At the r²SCAN level, BaPbSn2 (R-3m) shows a density of 7.37 g/cm³, an energy above competing phases of 28 meV/atom, a cohesive energy of 3.34 eV/atom and a states at Fermi level of 0.44 per eV per atom.

At the r2SCAN+rVV10 level, Li2Si5O11 (C2) shows a formation energy of -2.93 eV/atom.

According to r²SCAN, Li2MgH4 (Cmmm) has a density of 0.99 g/cm³ and an energy above competing phases of 38 meV/atom.

At the PBEsol level, TcSi (P-6m2) shows a volume of 13.8 Å³/atom.

At the r2SCAN+rVV10 level, Lu2GeC (P6_3/mmc) shows a net magnetic moment of 0.00 μB/atom.

According to PBEsol, SrRhPb3 (P4/nmm) has a net magnetic moment of 0.00 μB/atom.

At the r²SCAN level, NaBiTi2O6 (Pc) shows a net magnetic moment of 0.00 μB/atom.

According to r2SCAN+rVV10, Rb3Cu3P2 (R-3m) has a formation energy of -0.38 eV/atom.

At the r²SCAN level, CdIn2Se4 (P-42m) shows an electronic permittivity by r2SCAN of 6.69.

According to PBE, ZnHfN2 (P3m1) (element: Zn) has a field gradient Vzz at Zn of -6.07 10²¹ V/m², an asymmetry η of the gradient at Zn of 0.00, a quadrupole coupling of ⁶⁷Zn of 17.90 MHz and a frequency of ⁶⁷Zn's highest NQR line of 5.37 MHz.

At the HSE06 level, BaSiSe3 (Cmc2_1) shows a calculated least direct gap of 2.65 eV.

According to r2SCAN+rVV10, L12 YPt3 has a net magnetic moment of 0.00 μB/atom.